DFT results

TiNbCN (P6̄m2), neutral vacant N site (next to 5 Ti), 36-atom cell, from the pure elements by HSE06 hybrid DFT (remark: doubtful: it includes the strain energy of another functional's geometry) -> defect formation energy 3.0 eV
TiClI₂ (Ama2) by r²SCAN+rVV10 (remark: doubtful: the cell's symmetry or starting geometry may have kept it from a lower structure) -> density of states within about 0.4 eV of the Fermi level 0.464 states/eV per atom, spin polarisation near the Fermi level 93.12 %, largest spin moment on one atom 0.884 μB
orthorhombic RuB₂, Ga on the B site, 1 in 16 by MACE-MPA-0 (machine-learned potential) -> substitution energy 2.1 eV
Hf₅C₄N (C2/m), neutral O in an interstitial position, 30-atom cell, from the pure elements by HSE06 hybrid DFT (remark: doubtful: it includes the strain energy of another functional's geometry) -> defect formation energy 1.5 eV